Simulation summary

HSE06 on r²SCAN geometries gives one Rb interstitial in carbon-doped oxide (SiCOH) with one in four bridges being CH₂ (charge q = +1, E_F − E_VBM = E_g/2, mean of the per-cell minimum-energy sites) (remark: not checked against measurements; the glass is a bond-switching model) an E_sol (ref. free Rb atom) of -2.37 eV.

rev-vdW-DF2 on r²SCAN+rVV10 geometries gives one Ne atom in non-crystalline sp² BN (energetically preferred site in one glass model, centered 3.01 Å from the nearest atom of the unperturbed network, closest approach Ne–B at 3.07 Å) (remark: not checked against measurements; the glass is a bond-switching model; bonds of the glass change; counted from a lower form of the glass) a gas insertion energy E_ins (w.r.t. the free gas, negative for binding) of -0.13 eV.

r²SCAN predicts that an extra sodium atom in H-free silicon oxycarbide glass containing 9% C (charge q = +1, E_F − E_VBM = E_g/2, mean of the per-cell minimum-energy sites) (remark: not checked against measurements; the glass is a bond-switching model) has a solution energy relative to bulk Na of -1.76 eV and an E_sol (ref. free Na atom) of -2.83 eV.

r²SCAN gives an extra Zn atom in organosilicate glass (SiCOH) with CH2 as a quarter of its bridges (charge 0, mean over cells' lowest sites) (remark: not checked against measurements; the glass is a bond-switching model) a solution energy relative to bulk Zn of 1.24 eV and an E_sol (ref. free Zn atom) of -0.24 eV.

PBEsol on r²SCAN geometries predicts that the Co interstitial in hexagonal Ti₃SiC₂ (P6₃/mmc) (remark: not checked against measurements) has a solution energy of Co relative to bulk Co of 0.48 eV.

HSE06 on r²SCAN geometries gives an interstitial Y impurity in hydrogenated silicon carbonitride dielectric (amorphous SiCN:H, [H] = 39 at.%) (charge q = +3, E_F − E_VBM = E_g/2, mean of the per-cell minimum-energy sites) (remark: not checked against measurements; the glass is a bond-switching model; the glass settled further in some cells) an E_sol (ref. free Y atom) of -1.65 eV.

DD-PBE0 on r²SCAN geometries gives an interstitial Be impurity in hydrogenated silicon carbonitride dielectric (amorphous SiCN:H, [H] = 39 at.%) (charge q = +1, E_F − E_VBM = E_g/2, mean of the per-cell minimum-energy sites) (remark: not checked against measurements; the glass is a bond-switching model; charge or spin leaves the guest in some cells) an E_sol (ref. free Be atom) of -2.51 eV.

PBEsol on rescaled r²SCAN geometries predicts that H at a vacancy trap on the N sublattice of cubic ZrN (Fm3̄m) (H coordinated by 6 Zr, vacancy formation energy included, H referenced to H₂ gas and removed N to elemental N) (remark: not checked against measurements) has a solution energy without ZPE correction of 2.70 eV and a solution energy including r2SCAN zero-point energy of 2.72 eV.